{"compound": "baddeleyite (ZrO2)", "system": "F_O–Va_O pair, charge 0, spin 1/2, on the O site with 4 Zr at a mean 2.21 Å and the O site with 3 Zr at a mean 2.09 Å, about C1 symmetry, nucleus: Zr with 6 O at 2.09 to 2.26 Å, 3.34 Å from the atom with the most spin", "method": "r2SCAN on HSE06 geometries", "remark": "hardly checked against measurements for such a metal; much of the isotropic part may be the PAW potential's error; the isotropic part is numerically unsure by about 3 MHz; the orbital term is left out, and may be large; the isotropic part lacks core polarization; in a test radical the isotropic part was over 25% off the all-electron value", "isotropic component of the ⁹¹Zr hyperfine tensor [MHz]": 22.2}
{"compound": "hydroxylated monoclinic HfO2(001), with 7.6 bridging OH per nm²", "system": "reaction O-H* + InMe3 → O-InMe2* + CH4 (first ligand exchange), 1.06 nm² cell", "method": "r2SCAN+rVV10", "remark": "not checked against measurements", "adsorption energy prior to reaction (negative values indicate binding) [eV]": -1.20, "ΔE from infinitely separated reactants to infinitely separated products [eV]": -2.20, "reaction energy ΔE from non-interacting reactants to adsorbed products, desorption not included [eV]": -2.46, "volatile by-product desorption energy [eV]": 0.27}